Simulation summary

compound  symmetry  case  functional  remark  result
β-gallium sesquioxide  C2/m  gallium-site iron, Ga site with O coordination number 6 and average bond distance 2.00 Å, supercell moment 4 μB for charge +1, 5 μB for charge 0  HISS  the spin is unsure; this method missed its lab check  ε(0/+) − E<sub>v</sub> 0.79 eV; E<sub>c</sub> − ε(0/+) 4.60 eV
indium gallium zinc oxide  P2/m  complex formed by gallium-site silicon and a zinc vacancy defect, Ga and Zn ordered in rows, charge 0, spin 1/2, about C1 symmetry, nucleus: O with 2 Ga at 1.87 to 2.18 Å and 2 Zn at 2.01 to 2.03 Å, 2.54 Å from the atom with the most spin  r2SCAN on HSE06 geometries  this charge is never the stable one; in a test radical the isotropic part was over 25% off the all-electron value  isotropic hyperfine parameter a for ¹⁷O -13.5 MHz; b(¹⁷O) in A∥ = a + 2b -15.6 MHz
elemental tantalum  Im-3m  compression ∥ [100], all other σ<sub>ij</sub> = 0  r2SCAN meta-GGA  -  ε<sub>trans</sub> (⊥ load, ⊥ [010]) at ε<sub>axial</sub> = −0.8% 0.3 %; ε<sub>trans</sub> (⊥ load, ⊥ [010]) at ε<sub>axial</sub> = −2% 0.8 %; ε<sub>trans</sub> (⊥ load, ⊥ [010]) at ε<sub>axial</sub> = −4% 1.6 %; ε<sub>trans</sub> (⊥ load, ⊥ [010]) at ε<sub>axial</sub> = −5% 2.1 %; ε<sub>trans</sub> (⊥ load, ⊥ [010]) at ε<sub>axial</sub> = −5.5% 2.4 %; ε<sub>trans</sub> (⊥ load, ⊥ [010]) at ε<sub>axial</sub> = −6% 2.7 %
the aqueous oxidation of the Si-Si bond of SiH2(OH)-SiH2CH3 (a cluster model of carbon-doped silicon) by HO2⁻  -  3 further explicit waters, etchant at 1 mol/L, multistep oxidation  r2SCAN-D4/SMD//B3LYP-D4  this method missed its lab check  Gibbs energy of activation at 25 °C taken as the largest increase from the reactants or any preceding minimum 34.8 kJ/mol; common logarithm of the transition-state theory (TST) rate per bond per second in 1 molar etchant at 25 °C 6.7